Computed values

Crystal	Space group	System	Functional	Remark	Result
ML HfS2 atop polar ML CuInP2Se6	-	commensurate √3×√3/1×1 stack, 30° relative rotation, matching strain applied to the polar layer, its dipole moment directed away from HfS2, which faces its copper-free side	HSE06 on r2SCAN+rVV10 geometries	not checked against measurements	valence band maximum relative to the vacuum above (at Γ in the supercell's folded zone) -6.250 eV; share of the valence band maximum on layer 1 from the bottom 100 %; share of the valence band maximum on layer 2 from the bottom 0.00 %; conduction band minimum relative to the vacuum above (at M in the supercell's folded zone) -4.942 eV; share of the conduction band minimum on layer 1 from the bottom 1 %; share of the conduction band minimum on layer 2 from the bottom 99 %
AlAs (F-43m) with Be on 6.25% of the Al sites (1.4×10²¹ cm⁻³)	-	periodic array of neutral dopants, at the undoped r2SCAN lattice, no spin-orbit coupling	HSE06 on r2SCAN geometries	not checked against measurements	Fermi level below the valence band edge (undoped host with as many holes in jellium) 0.241 eV
rutile TiO2	P42/mnm	F on O's site next to F on O's site, charge 0, spin 1, about C2 symmetry, nucleus: Ti with 6 O at 1.91 to 2.00 Å, 3.56 Å from the atom with the most spin, mean of 2 alike	HSE	not checked against measurements	quadrupole coupling eQVzz/h of ⁴⁷Ti -14.9 MHz; field-gradient asymmetry η 0.27
substitutionally doped 2H-WS2 (P63/mmc, Cl on S, site fraction 6.25%, N_Cl = 2.3×10²¹ cm⁻³)	-	bulk layered crystal, periodic neutral dopants, undoped r2SCAN+rVV10 lattice, site symmetry 3m, no SOC	HSE06 on r2SCAN+rVV10 geometries	not checked against measurements; another form is close in energy, and other methods may prefer it	shift on doping of the lowest level into which the conduction band edge splits -0.608 eV; spectral weight of the lowest level into which the conduction band edge splits 20 %; shift on doping of the second-lowest level into which the conduction band edge splits -0.322 eV; spectral weight of the second-lowest level into which the conduction band edge splits 29 %; shift on doping of the third-lowest level into which the conduction band edge splits -0.131 eV; spectral weight of the third-lowest level into which the conduction band edge splits 29 %
vacant O site near the amorphous SiO2/monolayer MoS2 interface	-	6.1 Å deep in the a-SiO2 layer measured from interface 1, bonded to 2 Si	HSE06+D3(BJ)	one site in one model	net spin moment (charge state +1) 1 μB; shortest distance across the vacancy, Si-Si (charge state +1) 4.02 Å; largest Hirshfeld spin of one atom, on Si (charge state +1) 0.66 μB
α-cristobalite SiO2(101) surface with a single-silanol density of 4.9 nm⁻²	-	reaction O-Co(C5H5)* + MeOH → O-Co(OMe)* + CpH (co-reactant's ligand exchange; following O-H* + CoCp2 → O-Co(C5H5)* + CpH; the grafted Co is bonded to one O and one OH of the surface), A = 1.63 nm² per surface cell	HSE06-D3(BJ)//r2SCAN+rVV10	r2SCAN+rVV10 missed its lab check on barriers; a spin crossing wasn't calculated; the reference surface isn't in its lowest form; the reference surface relaxed to a lower form	transition-state energy (relative to the separated reactants) 0.13 eV; reverse barrier (from the adsorbed products) 0.54 eV
gas-phase abstraction by H from Cu(N,N'-dimethylacetamidinate), giving Cu(CH3NC(CH2)NCH3) + H2	-	Me-amd: N,N'-dimethylacetamidinate	PBE0-D3(BJ)//ωB97X-D3(BJ)	the same calculation in ωB97M-V missed its lab check on transition metals' reaction enthalpies	reaction enthalpy at 298 K -26.5 kJ/mol
reaction dmap* → CH3N(CH3)CH2C(CH3)O* + H* on Al/Ni-terminated NiAl(110) precovered with 2.4 dmap per nm²	-	1.64 nm² cell, dmap: 1-dimethylamino-2-propoxide	rev-vdW-DF2	this method missed its lab check on clean surfaces' barriers; the layer rearranges into a higher form than its reference, and a lower one may exist; the layer has a lower arrangement that the search missed	activation barrier from the adsorbed reactant 1.00 eV